## NbNi5 (F-43m)
GGA-PBEsol results
density of states within about 0.4 eV of the Fermi energy: 0.978 states/eV per atom
Voigt–Reuss–Hill shear modulus: 115.9 GPa
polycrystalline Young's modulus (Hill): 299.3 GPa
elastic tensor component C11: 376.3 GPa
elastic tensor component C12: 169.5 GPa
elastic tensor component C44: 125.2 GPa

## Sn2GeSi (P63mc)
GGA-PBEsol results
density of states within about 0.4 eV of the Fermi energy: 0.242 states/eV per atom

## La3In5 (Cmcm)
r2SCAN+SOC results
density of states within about 0.4 eV of the Fermi energy: 0.685 states/eV per atom

## Ti2FeIr (P4/mmm)
r2SCAN-L results
density of states within about 0.4 eV of the Fermi energy: 0.660 states/eV per atom
spin polarization ratio near the Fermi energy: 37.55 %
maximum site-projected spin moment: 1.196 Bohr magnetons

## ZrMoSeTe3 (P3m1), I substituting for Te (site 3 of 3), 1 in 12
DFT-LDA results
density of states within about 0.4 eV of the Fermi energy: 0.417 states/eV per atom

## Ca2Nb3O8 (C2/m), Ta substituting for Nb (site 2 of 2), 1 in 6
r²SCAN results
remark: doubtful: the average over energy may be far from the value at the Fermi level itself, and can even change the other way
density of states within about 0.4 eV of the Fermi energy: 0.165 states/eV per atom

## W2Ag2CuAl3 (P4mm), zirconium dopant on a tungsten site (next to 4 Ag, 4 Al and 4 Cu), 1 in every 8 substituted
r²SCAN results
density of states within about 0.4 eV of the Fermi energy: 0.569 states/eV per atom

## PdAgSn4 (P4/mmm), indium dopant on a tin site, 1 in every 16 substituted
HSE results
density of states within about 0.4 eV of the Fermi energy: 0.377 states/eV per atom

## UAsSb (P4/nmm), neutral vacant uranium site, supercell of 24 atoms
r²SCAN results
density of states within about 0.4 eV of the Fermi energy: 0.909 states/eV per atom
spin polarization ratio near the Fermi energy: 15.21 %
maximum site-projected spin moment: 2.056 Bohr magnetons

## VSn3S4Se4 (P2/m), bismuth dopant on a sulfur site (next to 3 Sn), 1 in every 8 substituted
rVV10 results
density of states within about 0.4 eV of the Fermi energy: 0.334 states/eV per atom
spin polarization ratio near the Fermi energy: 22.62 %
total magnetic moment per cell: 1.665 Bohr magnetons
maximum site-projected spin moment: 1.079 Bohr magnetons

## Y2CoNiB2N2 (P-4m2), neutral boron antisite on the nitrogen site, supercell of 32 atoms
HSE results
density of states within about 0.4 eV of the Fermi energy: 0.209 states/eV per atom

## Pt6Te7I (R3m), dopants far apart
r2SCAN+SOC results
density of states within about 0.4 eV of the Fermi energy: 0.355 states/eV per atom